With optB86b-vdW, we obtain for the (10-10) facet of GaCuLa (P-62m, #189) (d_slab = 18.2 Å) (remark: doubtful: it includes the strain energy of another functional's geometry) a surface energy γ of 1.2 J m-2. With r2SCAN+rVV10, we obtain for the (100) facet of Cu5Co2 (Immm, #71) (d_slab = 3.7 Å) (remark: doubtful: it includes the strain energy of another functional's geometry) a surface energy γ of 2.3 J m-2. With HISS, we obtain for the (10-10) facet of Ni3Pt (R-3m, #166) (d_slab = 6.8 Å) (remark: doubtful: it includes the strain energy of another functional's geometry) a surface energy γ of 1.6 J m-2. Calculations on the (100) facet of Ag2La2O5 (C2/m, #12) (d_slab = 6.1 Å) with DFT (r2SCAN) yield a surface energy γ of 0.7 J m-2. Calculations on the (0001) facet of Ga8InZn6 (R-3, #148) (d_slab = 9.4 Å) with PBEsol+D3 (remark: doubtful: it includes the strain energy of another functional's geometry) yield a surface energy γ of 0.9 J m-2. Calculations on the (111) facet of SnIn3 (Pm-3m, #221) (d_slab = 8.1 Å) with DFT (PBEsol) yield a surface energy γ of 0.4 J m-2. With TM, we obtain for the (110) facet of In2Sc3Te6 (C2/m, #12) (d_slab = 11.9 Å) (remark: doubtful: it includes the strain energy of another functional's geometry) a surface energy γ of 0.4 J m-2. Calculations on the (11-20) surface of Ba2SrCa (R3m) (6.2 Å film) with hybrid DFT (HSE06) (remark: doubtful: it includes the strain energy of another functional's geometry) yield a surface energy γ of 0.4 J m-2. Calculations on the (100) surface of CaCo2SiP (I4mm) (7.6 Å film) with hybrid DFT (HSE06) (remark: doubtful: it includes the strain energy of another functional's geometry) yield a surface energy γ of 1.8 J m-2. Calculations on the (11-20) facet of ordered Ga0.5Al0.5Bi (R3m, #160) (d_slab = 11.2 Å) with DFT (r2SCAN) yield a surface energy γ of 0.4 J m-2. With hybrid DFT (HSE06), we obtain for the (110) facet of AgCoHf4 (P4/mmm, #123) (d_slab = 4.5 Å) (remark: doubtful: it includes the strain energy of another functional's geometry) a surface energy γ of 2.0 J m-2. With DFT (r2SCAN), we obtain for the (001) facet of NbHf4N5 (I4/m, #87) (d_slab = 6.7 Å) a surface energy γ of 1.6 J m-2. With HSE12s, we obtain for the (100) surface of Ta2NbMo5 (I4/mmm) (11.2 Å film) (remark: doubtful: it includes the strain energy of another functional's geometry) a surface energy γ of 3.2 J m-2. Calculations on the (10-10) facet of SnIrNp (P-62m, #189) (d_slab = 6.3 Å) with optPBE-vdW (remark: doubtful: it includes the strain energy of another functional's geometry) yield a surface energy γ of 1.4 J m-2. With DFT (r2SCAN), we obtain for the (101) facet of Ga4CuY5 (P4/mmm, #123) (d_slab = 10.2 Å) a surface energy γ of 1.4 J m-2. Calculations on the (11-20) surface of HfZrN2 (P-6m2) (7.9 Å film) with optB88-vdW (remark: doubtful: it includes the strain energy of another functional's geometry) yield a surface energy γ of 2.8 J m-2.